Calculated properties

r2SCAN meta-GGA run on ZnRuMg2 (space group Imm2) finished: (ρλ)_max (worst transport axis) = 17.6 ×10⁻¹⁶ Ω m²
r²SCAN+rVV10 run on ZrY2Sb3 (space group I4/mmm) finished: (ρλ)_max (worst transport axis) = 24.3 ×10⁻¹⁶ Ω m²
r2SCAN meta-GGA run on Sn2Ni4YCa (space group P-6m2) finished: (ρλ)_max (worst transport axis) = 16.5 ×10⁻¹⁶ Ω m²
r2SCAN meta-GGA run on Al5Fe6V (space group C2/m) finished: (ρλ)_max (worst transport axis) = 56.1 ×10⁻¹⁶ Ω m²
r2SCAN meta-GGA run on ZnCuCo2Sc4 (space group R-3m) finished: (ρλ)_max (worst transport axis) = 13.7 ×10⁻¹⁶ Ω m², spin polarisation of the current = 55 %
r2SCAN meta-GGA run on PtPd3B2 (space group Pm) finished: (ρλ)_max (worst transport axis) = 22.4 ×10⁻¹⁶ Ω m²
r2SCAN meta-GGA run on Sc12MgIn3 (space group P4/mmm) finished: (ρλ)_max (worst transport axis) = 32.1 ×10⁻¹⁶ Ω m², spin polarisation of the current = 28 %
r2SCAN meta-GGA run on MgRuRh6 (space group P4/mmm) finished: (ρλ)_max (worst transport axis) = 12.5 ×10⁻¹⁶ Ω m²
r2SCAN meta-GGA run on ZnPd2Si2 (space group C2/m) finished: (ρλ)_max (worst transport axis) = 17.2 ×10⁻¹⁶ Ω m²
r2SCAN meta-GGA run on Cu3Pt12W (space group P4/mmm) finished: (ρλ)_max (worst transport axis) = 20.0 ×10⁻¹⁶ Ω m²
r2SCAN meta-GGA run on AgSnGeS4 (space group Imma) finished: (ρλ)_max (worst transport axis) = 36.2 ×10⁻¹⁶ Ω m²
r2SCAN meta-GGA run on Pd7YP2 (space group I4/mmm) finished: (ρλ)_max (worst transport axis) = 28.9 ×10⁻¹⁶ Ω m²
r2SCAN meta-GGA run on W2V11 (space group R-3m) finished: (ρλ)_max (worst transport axis) = 22.9 ×10⁻¹⁶ Ω m²
r2SCAN meta-GGA run on Al2AgY6 (space group Immm) finished: (ρλ)_max (worst transport axis) = 74.2 ×10⁻¹⁶ Ω m², spin polarisation of the current = 17 %
r2SCAN meta-GGA run on Sr2Pt4Ga3Ge (space group P-4m2) finished: (ρλ)_max (worst transport axis) = 37.7 ×10⁻¹⁶ Ω m²
r2SCAN meta-GGA run on Sn4CoMg (space group P4/mmm) finished: (ρλ)_max (worst transport axis) = 20.1 ×10⁻¹⁶ Ω m²